Compound, Space group, Case, Functional, Result, measured
Zn3In2S6, P3m1, +1.5% uniaxial strain along [1-100], r2SCAN+D3(BJ), lattice constant a 3.895 Å; lattice constant c 18.05 Å; density 4.373 g/cm³; mean distance to the nearest neighbour 2.368 Å; shortest distance from In to its first shell of neighbours 2.441 Å; longest distance from In to its first shell of neighbours 2.689 Å, "unstrained Zn3In2S6 (P3m1): a = 3.87, c = 18.9 Å (X-ray diffraction); unstrained Zn3In2S6 (hexagonal): density 4.23 g/cm³"
tetragonal Hg1 Pb4 Rh1, #97, -, DFT-r2SCAN, lattice constant a 7.294 Å; lattice constant c 5.740 Å; density 12.31 g/cm³; mean distance to the nearest neighbour 3.023 Å; shortest distance from Rh to its first shell of neighbours 2.870 Å; longest distance from Rh to its first shell of neighbours 3.100 Å, -